Computed values

Q: What does AM05 give for Hf2Ge (hafnium germanide) (I4/mcm, No. 140) (shear strain of +3% between the [001] and [110] directions)?
A: The DOS near E_F (about ±0.2 eV) is 0.388 states/eV per atom.